First-principles data

With transition-state theory on ωB97M-V//r²SCAN+rVV10, we obtain for the reaction O-H* + SiMe(NMe2)3 → O-SiMe(NMe2)2* + HNMe2 (SiMe(NMe2)3 = tris(dimethylamino)(methyl)silane) on amorphous SiO2 surface with an OH density of 4.1 nm⁻² (surface cell area 1.45 nm², p = 10 Pa) (remark: r2SCAN+rVV10 missed its lab check on sticking probabilities; one patch of a glass that a learned potential made; the slab has a lower form) an activation energy for reaction out of the adsorbed state from the Arrhenius equation at 250 °C of 0.77 eV, a lg(k/s⁻¹) for the reaction starting from the adsorbed state, 250 °C of 4.7, a common logarithm of the rate coefficient for the reverse process (per second) at 250 °C of -1.3 and a log10 of the reactive uptake coefficient at 250 °C of -4.9.